At the r2SCAN+rVV10 level, an F atom (bonded to Ti of the surface; one of 3 alike) of reacted NF3 (split into N (on N and Ti) and 3 × F (on Ti)) on clean TiN(100) surface (surface coverage 0.86 nm⁻²) (remark: other products may be lower) shows an interatomic distance of the F-Ti bond (adsorbate to substrate) of 1.80 angstrom and a perpendicular height above the outermost heavy atom of the adsorbate-free substrate of 1.9 angstrom.